Calculated properties

Within HSE06 hybrid DFT, Cs3KV4N8 (space group P-4m2) is found to have a volume of 17.6 Å³ per atom.

Si substituting for P (site 2 of 4) in Ga6AlP4As3 (space group Imm2) (1 in 8) was studied in DFT (PBEsol), where its substitution energy equals 1.58 eV.

Within SevenNet-l3i5 (machine-learned potential), YLu3W4N12 (space group C2) is found to have a volume of 15.5 Å³ per atom.

a (11-20)-oriented Zr4AsN2S surface (space group P-6m2) (8.4 Å film) was studied in DFT (PBEsol), where its surface energy equals 1.92 J/m2.

Within HISS, a (001)-oriented Y3Cu4Si2 surface (space group C2/m) (23.0 Å film) (remark: doubtful: the cells may differ in a second way, such as a distortion that only some of them made, so their differences needn't come from the stated change) is found to have a work function φ of 2.99 eV.

A neutral platinum-on-tin antisite defect in TiPt6Sn (space group P4/mmm) (32-atom cell) was studied in r2SCAN meta-GGA, where its density of states within about 0.4 eV of the Fermi energy equals 0.550 states/eV per atom.

Within r2SCAN meta-GGA, a germanium-on-carbon substitution (site 1 of 2) in SrZnC2N4 (space group P2_1/m) (1 in 8) is found to have a unit-cell parameter a of 3.595 Å, a b lattice parameter of 6.435 Å, a unit-cell edge length c of 10.36 Å, a doped-site bond distance d_avg, averaged over the 2 nearest neighbours of 1.675 Å and a change in average atomic volume of 3.026 %.

A silver-on-iridium substitution in IrIn6 (space group P4/mmm) (1 in 4) was studied in SG4, where its density of states within about 0.4 eV of the Fermi energy equals 0.490 states/eV per atom.

Within DFT-LDA, a lead-on-silicon substitution (4-fold site) in CaNiSi2 (space group C2/c) (1 in 16) is found to have a density of states within about 0.4 eV of the Fermi energy of 0.428 states/eV per atom.

A neutral Te vacancy (site 1 of 2) in Zn4SeTe3 (space group Pmm2) (32-atom cell, from the pure elements) was studied in HSE06 hybrid DFT, where its E_form equals 3.33 eV.

Within SevenNet-l3i5 (machine-learned potential), TaNbGe (space group Pnma) is found to have an isotropic shear modulus μ (Hill approximation) of 59.88 GPa, a modulus of elasticity (Hill average) of 162.5 GPa, a Poisson's ratio (Hill) of 0.357, a speed of sound (longitudinal, polycrystalline) of 4.933 km/s, a polycrystalline transverse sound velocity of 2.329 km/s and an elastic Debye temperature θD of 301.3 K.

A neutral missing calcium atom (20-fold site) in Ca3Ag2Al7 (space group R-3m) (48-atom cell) was studied in r2SCAN meta-GGA, where its density of states within about 0.4 eV of the Fermi energy equals 0.376 states/eV per atom.